Computed values

We ran PBE on Si3Ge3N8 [Pm, No. 6] (biaxial ε∥ = -1.2%, (001) plane) and found that its average of the two in-plane principal stresses (tension taken as positive) is -4.875 GPa.